Calculated properties

At the r²SCAN+rVV10 level, a K(i) center in ordered GeSe0.75S0.25 [P-1] (ordered alloy) (remark: the guest may have taken a host atom's site; this charge state isn't settled) shows a distance between K and its nearest neighbor S in the -1 charge state of 2.94 angstrom.